DFT results

According to B3LYP-D4/C-PCM, the second intermediate in the aqueous cleavage of the Si-Sn bond of SiH2(OH)-SnH3 (a cluster model of SiGeSn) by HF2⁻ (3 further explicit waters, etchant at 1 mol/L, associative path; at this point: with the bond broken and a new group on the center) has a silicon–tin separation along the bond to the leaving group of 4.472 angstrom, a new Si–F bond length of 1.635 angstrom and an angle between the newly formed bond and the leaving-group bond of 169 degrees.
According to DFT-r2SCAN, an In atom (bonded to 6 O; 2.72 Å from the defect) at interstitial H (charge -1; as a hydroxyl; nearest metals In at 2.5 Å, In at 2.7 Å, In at 2.9 Å, In at 2.9 Å and In at 3.1 Å) in amorphous-phase In2O3 (remark: such values missed their lab check, which had only other elements; a learned potential made the glass; the structure isn't a minimum in HSE06; it may ionize in a larger cell; metals trap two of the electrons, and in HSE06 such forms are almost never as stable as charge +1) has a C_Q (e²qQ/h) of ¹¹⁵In of -209 MHz and a quadrupolar asymmetry of 0.61.